Compound	Space group	Case	Method	Result
ZnAl₂GeO₆	P3̄m1	at the lattice parameters of ZnGa₂GeO₆	rev-vdW-DF2	stiffness matrix element C44 25.64 GPa; isotropic Poisson ratio (VRH) 0.214; polycrystalline longitudinal elastic wave velocity v_l 5.183 km s⁻¹; speed of sound (shear waves, polycrystal) 3.127 km s⁻¹; Debye temperature (elastic) 458.3 K
Mg₂MoO₅	Cmcm	-	r2SCAN meta-GGA	CBM effective mass 1.39 m_0